Task: estimate the PBEsol+SOC result for As4CaLaNi4 (No. 123).
Answer: N(E) within ~0.2 eV of EF 0.533 states/eV per atom

Task: estimate the PBEsol+SOC result for CaCuSb2 (No. 129).
Answer: N(E) within ~0.2 eV of EF 0.454 states/eV per atom

Q: What does DFT-HSE06 give for Ir2Ni (P-3m1)?
A: The N(E) within ~0.2 eV of EF is 0.749 states/eV per atom and the mean Fermi velocity ⟨vF⟩ is 6.110 10⁵ m/s.

Q: What does DFT-PBEsol give for AgGa (No. 221)?
A: The N(E) within ~0.2 eV of EF is 0.369 states/eV per atom and the mean Fermi velocity ⟨vF⟩ is 11.08 10⁵ m/s.

Task: estimate the DFT-PBEsol result for NiAs-type MoN ([11-20]–[1-100] shear strain: +5.4%).
Answer: N(E) within ~0.2 eV of EF 0.480 states/eV per atom, mean Fermi velocity ⟨vF⟩ 6.753 10⁵ m/s, E_strained − E_unstrained 17.27 meV per atom and shear stress 10.64 GPa

Q: What does mBEEF give for Al2Au5Bi2Co (No. 156)?
A: The N(E) within ~0.2 eV of EF is 0.414 states/eV per atom.

Q: What does DFT-PBEsol give for Fe4NiPt5 (No. 123) (under 1.5 GPa pressure)?
A: The N(E) within ~0.2 eV of EF is 0.887 states/eV per atom, the DOS spin polarization near EF is -27.88 % and the maximum local spin moment is 2.838 μB.

Q: What does DFT (LDA) give for AgNi4Sn (No. 216)?
A: The N(E) within ~0.2 eV of EF is 1.083 states/eV per atom.